Calculated properties

| Crystal | Case | Functional | Remark | Apparent activation barrier, referenced to the gas-phase reactant [eV] |
|---|---|---|---|---|
| reaction Rh(C2H4)2(acac)* → Rh(C2H4)2* + acac* on Rh(211) precovered with 7.9 O per nm² | 1.78 nm² cell, acac: acetylacetonate | r2SCAN+rVV10//rev-vdW-DF2 | the same calculation in rev-vdW-DF2 missed its lab check on clean surfaces' barriers; the barrier may be too high, as the path starts above the reactants' lowest state; the saddle has no imaginary mode on a rigid slab; the layer rearranges into a higher form than its reference, and a lower one may exist; any barrier to entering the layer is left out; DFT didn't follow the whole path; the slab's lower magnetic state isn't used | -0.67 |
| reaction Ir(CH2CHCHCH2)(Cp)* → Ir(CH2CHCCH2)(Cp)* + H* on Ir(211) precovered with 7.7 O per nm² | A = 1.82 nm² | RPBE//rev-vdW-DF2 | the barrier may be too high, as the path starts above the reactants' lowest state | 1.95 |
| the reaction Mo((CH3)3CN)2(N(CH3)2)2* → Mo((CH3)3CN)2(CH3NCH2)(N(CH3)2)* + H* on Mo(321) precovered with 9.0 NH per nm² | 1.67 nm² cell | rev-vdW-DF2 | this method missed its lab check on clean surfaces' barriers; the layer rearranges into a higher form than its reference, and a lower one may exist; the search may have missed a lower arrangement of the layer; any barrier to entering the layer is left out | -1.35 |
| CH$_3$CH$_2$I(ads) → CH$_2$CH$_2$I(ads) + H(ads) on Ru(0001) at a CO precoverage of 9.8 nm⁻² | A = 1.02 nm² | r2SCAN+rVV10//rev-vdW-DF2 | the same calculation in rev-vdW-DF2 missed its lab check on clean surfaces' barriers; any barrier to entering the layer is left out; only an estimate, as no saddle converged; further bonds break past the saddle | -0.47 |